* (110)-oriented cubic Ni4ScSn surface in F-43m, treated as non-magnetic: r²SCAN work function 4.19 eV
* hexagonal AlN2Ta in P6_3mc: r²SCAN electronic permittivity by r2SCAN 10.82
* (100)-oriented tetragonal CoFe3 surface in P4/mmm: RPBE (remark: on the Fe side of (100), next to Fe) barrier to splitting adsorbed N2 in RPBE 1.32 eV, barrier to splitting gaseous N2 in RPBE 1.02 eV, energy of N2's fragments side by side in RPBE -0.06 eV, transition-state energy for splitting N2 in RPBE 1.02 eV
* (111)-oriented pyrochlore Mn2O7Tl2 surface: RPBE adsorption energy of O by RPBE 2.80 eV
* cubic O12Pt3Ta2Ti2 in Pn-3: r²SCAN bulk modulus 243 GPa
* (10-17)-oriented rhombohedral As2Cd2Se2Sr3 surface in R-3m: r2SCAN+rVV10 ionization energy 3.97 eV
* monoclinic AgIn2MgO12V3 in C2/c: PBEsol density 4.57 g/cm³, energy above competing phases 9 meV/atom
* (111)-oriented tetragonal Hg7Mg8Ti surface in I4/mmm: r²SCAN adsorption energy of whole H2 in r2SCAN -0.36 eV